Q: What does DFT-HSE06 give for the (100) surface of LaPdAuGe2 [P4/nmm] (4.4 Å film) (remark: doubtful: it includes the strain energy of another functional's geometry)?
A: The surface energy per unit area is 1.09 J/m².

Q: What does DFT-HSE06 give for the (11-20) facet of Pd-Au-Bi compound PdAuBi6 [R-3, #148] (7.0 Å thick) (remark: doubtful: it includes the strain energy of another functional's geometry)?
A: The surface energy per unit area is 0.36 J/m².